First-principles data

Crystal & System & Theory & q_Hirshfeld(In) [e] & q_Hirshfeld per Me ligand [e] & Hirshfeld charge on the NH2 ligand [e] & Hirshfeld spin population ρ_spin(In) & Hirshfeld spin population per CH3 ligand & Spin population of the amido fragment from Hirshfeld analysis \\
\hline
gaseous InMe2(NH2)⁺ & doublet, cation of: amidodimethylindium & ωB97X-D3(BJ) & 0.81 & -0.05 & 0.29 & 0.03 & 0 & 0.97 \\